Calculated properties

Calculations on gaseous V(NtBu)F3⁺ (doublet, cation of: (tert-butylimido)trifluorovanadium) with ωB97X-D3(BJ) (remark: the ion is at best metastable) yield a largest F–V–N bond angle of 105 °.
With DFT (PBEsol), we obtain for a single vanadium adatom supported on monolayer SnS2 in the 1T phase (remark: the same calculation in r2SCAN+rVV10 missed its lab check on metal adatoms) an E_ads (vs. isolated atom, negative = bound) of -5.341 eV.